First-principles data

We ran MS-PBEl on the (100) surface of Ca2Pd3Sb2 (C2/m) (9.9 Å film) and found that its E_vac − EF is 3.52 eV.